compound, symmetry, case, theory, remark, result
NbPt₂(100) surface, "Immm, #71", 7.0 Å thick layer, DFT-r2SCAN, -, surface energy 2.4 J/m2
PuSb₂(110) surface, "Cmce, #64", 4.3 Å thick layer, DFT-PBEsol, -, work function 4.2 eV
MgCdZr6, Cmmm, -, DFT-HSE06, doubtful: it includes the strain energy of another functional's geometry, energy of mixing from MgZr3 and CdZr3 in the I4/mmm structure 2.828 meV/atom
KBaHgSb(110) surface, "F4̄3m, #216", 5.8 Å thick layer, DFT-HSE06, -, calculated smallest direct gap 1.549 eV
Sc₆MnAs₂(101̄0) surface, "P6̄2m, #189", 18.7 Å thick layer, DFT-r2SCAN, -, density of states within about 0.2 eV of the Fermi level 0.732 states/eV per atom
Li₂PbF₆, "P3̄1m, #162", -, HISS, -, calculated smallest direct gap 6.401 eV
Cs₂TaBr₆, "Fm3̄m, #225", "V_Cs⁰ center, 36-atom supercell", DFT-r2SCAN, -, mean outward shift of the defect site's first shell of neighbours 0.012 Å; largest shift of a host atom 0.042 Å
Hg2Zn3S4Se, I-4m2, -, DFT-PBEsol, -, lowest optical phonon at the zone centre (negative if imaginary) 27.26 cm⁻¹
HfGe₃Si₂N₈, "R3m, #160", "V_Si⁰ center (6-fold site), 28-atom supercell", DFT-r2SCAN, -, mean outward shift of the defect site's first shell of neighbours 0.184 Å; largest shift of a host atom 0.224 Å
Sr3Nb4O12, Im-3, "neutral Sr vacancy, 38-atom cell, from the pure elements", r2SCAN+SOC, doubtful: it includes the strain energy of another functional's geometry, formation energy 3.8 eV
Rh2CuAl8, C2/m, -, r2SCAN+SOC, -, formation energy -0.5 eV/atom
Pb₄Se₃Te(110) surface, "P4/mmm, #123", 15.5 Å thick layer, DFT-PBEsol, -, electron affinity 4.1 eV
CsAuS, Cmcm, "(100) surface, 10.4 Å film", DFT-r2SCAN, -, electron affinity 1.9 eV
TiCrN(100) surface, "P4/nmm, #129", 5.9 Å thick layer, DFT-PBEsol, -, magnetic moment 0.3 μB/atom
CuBC₄N₄, "P4̄3m, #215", "Bi_C center, 1/16 substitution", DFT-r2SCAN, doubtful, substitution energy 4.1 eV
InSn₃Se₄(110) surface, "P4/mmm, #123", 11.8 Å thick layer, HSE03, -, work function 4.1 eV